{"compound": "Ca1 Co2 In9", "space_group": "P6/mmm", "method": "r²SCAN", "ΔE_f [eV/atom]": -0.10}
{"compound": "La2 Zn1", "space_group": "Cmcm", "method": "r²SCAN", "Bader partial charge averaged over La sites [e]": 0.65, "Bader partial charge averaged over Zn sites [e]": -1.29}
{"compound": "Cd1 In4 S1 Sb4", "space_group": "R3m", "method": "r2SCAN+rVV10", "volume-normalized absorption cross section of a small nanosphere in water (400–700 nm) [μm²/μm³]": 8.5, "volume-normalized absorption cross section of a small nanosphere in water (700–1350 nm) [μm²/μm³]": 1.4}
{"compound": "Mn2Co", "space_group": "Imma", "method": "r²SCAN", "average volume of manganese atoms by Bader partitioning [Å3]": 12.2, "average volume of cobalt atoms by Bader partitioning [Å3]": 13.3}
{"compound": "Ag3 F18 Sb2", "space_group": "P2₁/c", "method": "r2SCAN+rVV10", "energy above hull (E_hull) [meV per atom]": 0.0, "cohesive energy of the solid [eV/atom]": 3.24, "volumetric mass density [g/cm^3]": 4.87, "SOC-corrected formation energy [eV/atom]": -1.884}
{"compound": "C₁₈H₁₆N₂S₂", "space_group": "P2₁/c", "method": "r2SCAN+rVV10 shifted to the HSE06 gap", "long-wavelength limit of the optical refractive index n_∞": 1.88, "ε_∞": 3.53, "n(589 nm)": 1.94, "birefringence in the long-wavelength limit": 0.385, "birefringence (λ = 589 nm)": 0.440, "Abbe coefficient": 19}
{"compound": "C1 Na3 Ni1 O7 Si1", "space_group": "P2₁/m", "method": "r2SCAN+U", "magnetic Curie temperature [K]": 11, "mean-field transition temperature T_MF [K]": 32, "T_CW [K]": 32, "energy span of the magnon dispersion [meV]": 28, "spin-wave stiffness coefficient [meV Å²]": 16, "A_ex [pJ/m]": 0.04}
{"compound": "Br6 Cu2 Pu1", "space_group": "P2₁/c", "method": "HSE", "calculated E_gap [eV]": 1.30}